DFT results

a-InGaZnO4 (low density, 4.75 g/cc), O atom (of those within 4 Å) whose 1s level changes most at an O vacancy holding one H (charge +1)
functional: HSE06 on r2SCAN geometries
remark: such values missed their lab check; a learned potential made the glass; some sites include a lasting rearrangement of the glass
size of the quadrupole coupling C_Q of ¹⁷O (mean over 23 sites): 4.15 MHz
size of the quadrupole coupling C_Q of ¹⁷O (lowest of 23 sites): 1.82 MHz
size of the quadrupole coupling C_Q of ¹⁷O (highest of 23 sites): 6.10 MHz
scatter (1σ) of the size of the quadrupole coupling C_Q of ¹⁷O (over 23 sites): 1.46 MHz
size of the quadrupole coupling C_Q of ¹⁷O (mean over the 3 sites where it's bonded to 2 In and 1 Ga): 5.71 MHz
size of the quadrupole coupling C_Q of ¹⁷O (mean over the 3 sites where it's bonded to 2 In, 1 Ga and 1 Zn): 3.09 MHz

a-SiO2 (normal density, bond-switching model), reaction Si-O + NH3 → Si-NH2 + H-O of one molecule with one Si-O bond, mean over 3 typical bonds
functional: rev-vdW-DF2 on r2SCAN+rVV10 geometries
remark: barely checked against measurements; the glass is a bond-switching model; probably about 0.2 eV too low, to judge by coupled cluster on molecules; at some sites the attacked bond doesn't fully break
transition-state energy (relative to the free gas and the empty glass): 1.80 eV